DFT results

ordered In1.5Ga0.5O3 (space group R-3), R-3 configuration, 50% heteroatomic pairs by SevenNet-0+D3(BJ) (machine-learned potential) -> energy relative to the R3 order 5.776 meV/atom
Sc2InGaO6 (space group R-3), R-3 order with 0% unlike pairs by DFT (PBE) (remark: doubtful: it includes the strain energy of another functional's geometry) -> energy relative to the R3 order 6.425 meV/atom
ordered In0.5Ga1.5O3 (space group R-3), R-3 configuration, 50% heteroatomic pairs by GFN1-xTB (tight binding) -> energy relative to the R3 order 6.598 meV/atom
GaAl3O6 (space group R32) by DFT (PBEsol) -> energy relative to the R3 order 2.004 meV/atom
In3ScO6 (space group R32) by HSEsol (remark: doubtful: it includes the strain energy of another functional's geometry) -> energy relative to the R3 order -0.522 meV/atom
Ga3AlO6 (space group R32), R32 order with 38% unlike pairs by DFT (PBEsol) -> energy relative to the R3 order 1.692 meV/atom
ScGaAl2O6 (space group R32), R32 order with 75% unlike pairs by HSE03 (remark: doubtful: it includes the strain energy of another functional's geometry) -> energy relative to the R3 order 2.349 meV/atom
Sc3GaO6 (space group R32), R32 order with 50% unlike pairs by MACE-MPA-0 (machine-learned potential) -> energy relative to the R3 order 7.062 meV/atom